{"formula": "monoclinic Mo₃S₂SeTe₃", "sg": "#8", "case": "vanadium substituting for Mo (next to 1 S, 2 Se and 3 Te), 1-in-15 replacement", "xc": "r2SCAN+rVV10", "substitutional energy [eV]": -0.09}